DFT results

amorphous InGaZnO4 of low density (5.53 g/cm³), O atom (bonded to 4 In; 2.91 Å from the defect) at an O vacancy (charge +2; the missing O was bonded to 2 In and 2 Zn; nearest metals In at 2.0 Å, Zn at 2.5 Å, In at 2.6 Å, Zn at 3.1 Å and Zn at 3.3 Å); r²SCAN (remark: such values missed their lab check; a learned potential made the glass; includes a lasting rearrangement of the glass); quadrupole coupling C_Q of ¹⁷O: 2.75 MHz; field-gradient asymmetry η: 0.63